{"compound": "Cs2AgAuTe2", "space_group": "No. 187", "method": "BEEF-vdW", "elastic constant C44 [GPa]": 9.30, "Poisson's ratio (Hill average)": 0.264, "longitudinal speed of sound in a polycrystal [km/s]": 2.534, "transverse speed of sound in a polycrystal [km/s]": 1.435, "elastic Debye temperature [K]": 139.1}
{"compound": "InAl3Sb3As", "space_group": "R3m", "method": "PET-OMat-S (machine-learned potential)", "elastic constant C44 [GPa]": 23.13, "Poisson's ratio (Hill average)": 0.273, "Vickers hardness (empirical estimate) [GPa]": 3.846, "longitudinal speed of sound in a polycrystal [km/s]": 4.304, "transverse speed of sound in a polycrystal [km/s]": 2.404, "elastic Debye temperature [K]": 256.6}
{"compound": "V4LiCuC2", "space_group": "No. 187", "method": "PET-MAD-S 1.6 (machine-learned potential)", "elastic constant C44 [GPa]": 21.24, "Poisson's ratio (Hill average)": 0.311}
{"compound": "In2Al2AsSb3", "space_group": "No. 160", "method": "MACE-MPA-0 (machine-learned potential)", "elastic constant C44 [GPa]": 17.31, "Poisson's ratio (Hill average)": 0.304, "Vickers hardness (empirical estimate) [GPa]": 3.079, "longitudinal speed of sound in a polycrystal [km/s]": 3.869, "transverse speed of sound in a polycrystal [km/s]": 2.052, "elastic Debye temperature [K]": 217.3}
{"compound": "Mg2Pt3As", "space_group": "No. 166", "method": "SevenNet-0 (machine-learned potential)", "elastic constant C44 [GPa]": 13.86, "Poisson's ratio (Hill average)": 0.427, "longitudinal speed of sound in a polycrystal [km/s]": 3.805, "transverse speed of sound in a polycrystal [km/s]": 1.355, "elastic Debye temperature [K]": 176.6}
{"compound": "MoIrGe", "space_group": "No. 216", "method": "HSE06", "elastic constant C44 [GPa]": 79.61, "Poisson's ratio (Hill average)": 0.367, "longitudinal speed of sound in a polycrystal [km/s]": 5.208, "transverse speed of sound in a polycrystal [km/s]": 2.390, "elastic Debye temperature [K]": 312.4}
{"compound": "MgZrIrGa", "space_group": "No. 216", "method": "PBEsol", "elastic constant C44 [GPa]": 99.75, "Poisson's ratio (Hill average)": 0.344}
{"compound": "Y5Co4Cu", "space_group": "No. 123", "method": "PET-OMat-S (machine-learned potential)", "elastic constant C44 [GPa]": 33.46, "Poisson's ratio (Hill average)": 0.300, "longitudinal speed of sound in a polycrystal [km/s]": 4.542, "transverse speed of sound in a polycrystal [km/s]": 2.426, "elastic Debye temperature [K]": 301.3}
{"compound": "CaZrP", "space_group": "P4/nmm", "method": "PET-MAD-S 1.6 (machine-learned potential)", "elastic constant C44 [GPa]": 56.23, "Poisson's ratio (Hill average)": 0.239, "longitudinal speed of sound in a polycrystal [km/s]": 5.897, "transverse speed of sound in a polycrystal [km/s]": 3.454, "elastic Debye temperature [K]": 407.7}
{"compound": "YSc4GaN6", "space_group": "No. 164", "method": "PBEsol", "elastic constant C44 [GPa]": 113.2, "Poisson's ratio (Hill average)": 0.249, "longitudinal speed of sound in a polycrystal [km/s]": 8.467, "transverse speed of sound in a polycrystal [km/s]": 4.895, "elastic Debye temperature [K]": 718.9}
{"compound": "Ir2In3", "space_group": "No. 164", "method": "PET-OMat-S (machine-learned potential)", "elastic constant C44 [GPa]": 43.46, "Poisson's ratio (Hill average)": 0.327, "longitudinal speed of sound in a polycrystal [km/s]": 3.918, "transverse speed of sound in a polycrystal [km/s]": 1.987, "elastic Debye temperature [K]": 244.6}
{"compound": "SrPbCu2As2", "space_group": "P-3m1", "method": "HSE06", "elastic constant C44 [GPa]": 34.60, "Poisson's ratio (Hill average)": 0.253, "longitudinal speed of sound in a polycrystal [km/s]": 3.988, "transverse speed of sound in a polycrystal [km/s]": 2.293, "elastic Debye temperature [K]": 270.4}
{"compound": "BaIrAsO6", "space_group": "No. 149", "method": "LDA", "elastic constant C44 [GPa]": 40.70, "largest spin moment on one atom [μB]": 1.034, "Poisson's ratio (Hill average)": 0.332, "longitudinal speed of sound in a polycrystal [km/s]": 5.146, "transverse speed of sound in a polycrystal [km/s]": 2.579, "elastic Debye temperature [K]": 357.0}
{"compound": "AgCo7", "space_group": "No. 123", "method": "SevenNet-l3i5 (machine-learned potential)", "elastic constant C44 [GPa]": 106.6, "Poisson's ratio (Hill average)": 0.327, "longitudinal speed of sound in a polycrystal [km/s]": 5.352, "transverse speed of sound in a polycrystal [km/s]": 2.712, "elastic Debye temperature [K]": 397.7}
{"compound": "ordered RuGe0.2Si0.8", "space_group": "No. 123", "method": "PET-MAD-S 1.6 (machine-learned potential)", "elastic constant C44 [GPa]": 105.9, "Poisson's ratio (Hill average)": 0.265, "longitudinal speed of sound in a polycrystal [km/s]": 6.534, "transverse speed of sound in a polycrystal [km/s]": 3.696, "elastic Debye temperature [K]": 525.5}
{"compound": "Nb4MoC2N3", "space_group": "No. 187", "method": "MACE-MPA-0 (machine-learned potential)", "elastic constant C44 [GPa]": 99.16, "Poisson's ratio (Hill average)": 0.338, "longitudinal speed of sound in a polycrystal [km/s]": 8.442, "transverse speed of sound in a polycrystal [km/s]": 4.179, "elastic Debye temperature [K]": 628.9}
{"compound": "IrCo3GeSi3", "space_group": "No. 146", "method": "PBEsol", "elastic constant C44 [GPa]": 98.67, "Poisson's ratio (Hill average)": 0.315, "longitudinal speed of sound in a polycrystal [km/s]": 6.240, "transverse speed of sound in a polycrystal [km/s]": 3.241, "elastic Debye temperature [K]": 476.8}
{"compound": "Sr2Li2CoO2S2", "space_group": "No. 139", "method": "MACE-MPA-0 (machine-learned potential)", "remark": "doubtful: it relaxed to a cell whose proportions differ from the given one's by over 8%", "elastic constant C44 [GPa]": 39.50, "Poisson's ratio (Hill average)": 0.239, "longitudinal speed of sound in a polycrystal [km/s]": 5.680, "transverse speed of sound in a polycrystal [km/s]": 3.328, "elastic Debye temperature [K]": 434.7}
{"compound": "Cd3Hg2Se2Te3", "space_group": "No. 160", "method": "Stillinger-Weber (force field)", "elastic constant C44 [GPa]": 17.95, "Poisson's ratio (Hill average)": 0.311, "longitudinal speed of sound in a polycrystal [km/s]": 3.279, "transverse speed of sound in a polycrystal [km/s]": 1.717, "elastic Debye temperature [K]": 181.3}
{"compound": "TiRhCu2", "space_group": "No. 129", "method": "MACE-MPA-0 (machine-learned potential)", "elastic constant C44 [GPa]": 62.89, "Poisson's ratio (Hill average)": 0.389}
{"compound": "RbRhTe2", "space_group": "No. 164", "method": "PET-MAD-S 1.6 (machine-learned potential)", "elastic constant C44 [GPa]": 27.70, "Poisson's ratio (Hill average)": 0.252, "longitudinal speed of sound in a polycrystal [km/s]": 3.610, "transverse speed of sound in a polycrystal [km/s]": 2.078, "elastic Debye temperature [K]": 222.5}
{"compound": "InGa4As2P3", "space_group": "No. 160", "method": "GFN1-xTB (tight binding)", "elastic constant C44 [GPa]": 30.13, "Poisson's ratio (Hill average)": 0.283, "Vickers hardness (empirical estimate) [GPa]": 5.073, "longitudinal speed of sound in a polycrystal [km/s]": 4.956, "transverse speed of sound in a polycrystal [km/s]": 2.725, "elastic Debye temperature [K]": 316.3}
{"compound": "MgZr4Ag", "space_group": "No. 123", "method": "SevenNet-l3i5 (machine-learned potential)", "elastic constant C44 [GPa]": 45.80, "Poisson's ratio (Hill average)": 0.363, "longitudinal speed of sound in a polycrystal [km/s]": 4.158, "transverse speed of sound in a polycrystal [km/s]": 1.929, "elastic Debye temperature [K]": 230.1}
{"compound": "AlB4P3As2", "space_group": "No. 160", "method": "PET-OMAD-S (machine-learned potential)", "elastic constant C44 [GPa]": 72.89, "Poisson's ratio (Hill average)": 0.219, "Vickers hardness (empirical estimate) [GPa]": 12.81, "longitudinal speed of sound in a polycrystal [km/s]": 7.958, "transverse speed of sound in a polycrystal [km/s]": 4.771, "elastic Debye temperature [K]": 652.9}
{"compound": "RhZn2In", "space_group": "No. 119", "method": "MACE-MPA-0 (machine-learned potential)", "elastic constant C44 [GPa]": 52.96, "Poisson's ratio (Hill average)": 0.326}
{"compound": "InAlO3", "space_group": "No. 160", "method": "PET-OMAD-S (machine-learned potential)", "elastic constant C44 [GPa]": 104.1, "Poisson's ratio (Hill average)": 0.303, "longitudinal speed of sound in a polycrystal [km/s]": 7.302, "transverse speed of sound in a polycrystal [km/s]": 3.883, "elastic Debye temperature [K]": 582.1}
{"compound": "Fe5Ni3", "space_group": "R32", "method": "PET-OMat-S (machine-learned potential)", "elastic constant C44 [GPa]": 75.49, "Poisson's ratio (Hill average)": 0.390, "longitudinal speed of sound in a polycrystal [km/s]": 5.321, "transverse speed of sound in a polycrystal [km/s]": 2.260, "elastic Debye temperature [K]": 336.2}
{"compound": "BaAl2Ge2O8", "space_group": "P-3", "method": "PET-OMat-S (machine-learned potential)", "elastic constant C44 [GPa]": 23.62, "Poisson's ratio (Hill average)": 0.320, "longitudinal speed of sound in a polycrystal [km/s]": 5.611, "transverse speed of sound in a polycrystal [km/s]": 2.884, "elastic Debye temperature [K]": 380.0}
{"compound": "CuSbN2", "space_group": "No. 122", "method": "GAM", "elastic constant C44 [GPa]": 68.38, "Poisson's ratio (Hill average)": 0.298, "longitudinal speed of sound in a polycrystal [km/s]": 5.160, "transverse speed of sound in a polycrystal [km/s]": 2.766, "elastic Debye temperature [K]": 380.7}
{"compound": "BeZn4Se5", "space_group": "I-4", "method": "PET-OMat-S+D3(BJ) (machine-learned potential)", "elastic constant C44 [GPa]": 43.09, "Poisson's ratio (Hill average)": 0.292, "longitudinal speed of sound in a polycrystal [km/s]": 4.560, "transverse speed of sound in a polycrystal [km/s]": 2.472, "elastic Debye temperature [K]": 296.2}
{"compound": "Sr2CaAl", "space_group": "No. 99", "method": "SevenNet-0 (machine-learned potential)", "remark": "doubtful: it relaxed to a cell whose proportions differ from the given one's by over 8%", "elastic constant C44 [GPa]": 6.09, "Poisson's ratio (Hill average)": 0.309, "longitudinal speed of sound in a polycrystal [km/s]": 3.188, "transverse speed of sound in a polycrystal [km/s]": 1.677, "elastic Debye temperature [K]": 163.3}
{"compound": "In3Ga2AlAs6", "space_group": "No. 115", "method": "PBEsol", "elastic constant C44 [GPa]": 42.00, "Poisson's ratio (Hill average)": 0.277, "Vickers hardness (empirical estimate) [GPa]": 4.870, "longitudinal speed of sound in a polycrystal [km/s]": 4.461, "transverse speed of sound in a polycrystal [km/s]": 2.479, "elastic Debye temperature [K]": 279.9}